At the r2SCAN meta-GGA level, neutral Ar at an interstitial site in rock-salt PbSe [Fm-3m, cubic] (32-atom cell, Pb-rich) (remark: doubtful) shows a ΔEf of 2.95 eV.

According to LAK, a neutral Ge-on-Si antisite (next to 4 Ge) in ordered Sn0.25Si0.25Ge0.5 [Pm, monoclinic] (32-atom cell, from the pure elements) (remark: doubtful: it includes the strain energy of another functional's geometry) has a ΔEf of -0.08 eV.

At the r²SCAN+D3(BJ) level, a neutral Ba monovacancy (site 1 of 2) in Ba2RuAlO6 [R-3m, rhombohedral] (40-atom cell, from the pure elements) (remark: not the ground state; doubtful: it includes the strain energy of another functional's geometry) shows a ΔEf of 9.16 eV.

According to BLYP, a neutral Ti vacancy (14-fold site) in Ti7Al6 [R-3m] (52-atom cell, Ti-rich) (remark: doubtful: it includes the strain energy of another functional's geometry) has a ΔEf of 1.54 eV.

At the r²SCAN+D3(BJ) level, a neutral Ti monovacancy in TiMoS2Se2 [P3m1, trigonal] (24-atom cell, from the pure elements) (remark: doubtful: the cell, or its vacuum, may be too small for this result) shows a ΔEf of 4.74 eV.

According to rMS-RPBEl, a neutral Co monovacancy in CoCuAl [P21/m, monoclinic] (24-atom cell, from the pure elements) (remark: doubtful: it includes the strain energy of another functional's geometry) has a ΔEf of 1.23 eV.

At the r2SCAN meta-GGA level, a neutral Al vacancy (site 2 of 2) in Al2B4N5As [Cm] (24-atom cell, from the pure elements) shows a ΔEf of 5.11 eV.

According to HSE06 hybrid DFT, a neutral Pt vacancy in MgTiPtPd [F-43m] (32-atom cell, from the pure elements) (remark: doubtful: it includes the strain energy of another functional's geometry) has a ΔEf of 2.73 eV.

According to GAM, a neutral native Lu interstitial in LuPt2Si2 [P4/nmm, tetragonal] (30-atom cell, from the pure elements) (remark: doubtful: it includes the strain energy of another functional's geometry) has a ΔEf of 4.06 eV.

According to rev-vdW-DF2, a neutral Si vacancy (10-fold site) in TiTaNi2Si2 [Amm2] (24-atom cell, from the pure elements) (remark: doubtful: it includes the strain energy of another functional's geometry) has a ΔEf of 1.95 eV.

According to DFT (PBEsol), a neutral native O interstitial in V6WO12 [R-3, rhombohedral] (38-atom cell, from the pure elements) has a ΔEf of -2.45 eV.

According to r2SCAN meta-GGA, a neutral Nb monovacancy in NbPd4 [I4/m, tetragonal] (40-atom cell, Nb-rich) has a ΔEf of 3.13 eV.